Computed values

## Y3Au3Sb4 (I-43d), Te on Sb's site, in the growth that favours it most
r²SCAN with HSE06 band edges results
remark: further charges may be stable
formation energy in the +1 charge state with the Fermi level at the valence band maximum: 0.12 eV
formation energy in the 0 charge state with the Fermi level at the valence band maximum: 1.08 eV